Simulation summary

At the GGA-PBE level, the nickel cobalt oxide NiCoO$_{2}$ in R$\bar{3}$m shows a K$_{0}$ of 201 GPa.